mBEEF predicts that Au2MnMg (#123) (remark: doubtful: it includes the strain energy of another functional's geometry) has a ΔHf of -0.56 eV/atom. optB86b-vdW predicts that SnMg3SSe3 (#8) (remark: doubtful: it includes the strain energy of another functional's geometry) has a ΔHf of -1.12 eV/atom. DFT (PBEsol) predicts that ZnBeTe2 (#156) has a ΔHf of -0.34 eV/atom. hybrid DFT (HSE06) gives NbCrGaC (P63mc) (remark: doubtful: it includes the strain energy of another functional's geometry) a ΔHf of -0.09 eV/atom. DFT (PBEsol) gives ScPO4 (#63) a ΔHf of -2.96 eV/atom. MACE-MPA-0 (machine-learned potential) predicts that AlZnSrBa (#160) (remark: doubtful: it relaxed to a cell whose proportions differ from the given one's by over 8%) has a ΔHf of -0.18 eV/atom. DFT (PBEsol) gives CdCoMnSi (#99) a ΔHf of -0.18 eV/atom. DFT (PBEsol) predicts that Ru7Ir3 (P-6m2) has a ΔHf of 0.00 eV/atom.